intermetallic TiCr₅Ga₂ (P-4m2, no. 115), uniaxial strain ε = +1.5% along [100] | MS-PBEl | mean density of states in a window of roughly ±0.2 eV centred on E_F 0.661 states/eV per atom
YWF₆ (yttrium tungsten fluoride) (Fm-3m, no. 225), (001) biaxial strain, ε_∥ = +1%, ε_⊥ = 0 | GGA-PBEsol | mean density of states in a window of roughly ±0.2 eV centred on E_F 1.612 states/eV per atom | energy difference ΔE with respect to the unstrained lattice 2.465 meV/atom | mean biaxial stress (tension positive) 2.471 GPa
intermetallic NbRu₂Ni (P4/mmm, no. 123) | BEEF-vdW | mean density of states in a window of roughly ±0.2 eV centred on E_F 0.873 states/eV per atom | mean carrier speed at the Fermi energy 4.143 10⁵ m/s
intermetallic IrAg₇ (Fm-3m, no. 225) | optB86b-vdW | mean density of states in a window of roughly ±0.2 eV centred on E_F 0.401 states/eV per atom